AuRhS₂ (R3̄m), gap: HSE06, wavelength: 589, thickness: 500 by r2SCAN+rVV10 with independent particles and HSE06's gap, where absorption reaches 1 per μm (remark: by direct transitions alone, 0.73 eV above the indirect gap) -> threshold energy hν for an absorption coefficient of 1 per micron 2.32 eV